DFT results

Ag3PtSbTe4 (Pbca, no. 61) | r²SCAN+rVV10 | V/N: 24.7 Å3/atom
(100)-oriented ScCuGe surface (F-43m, no. 216) | r²SCAN | work function φ: 3.71 eV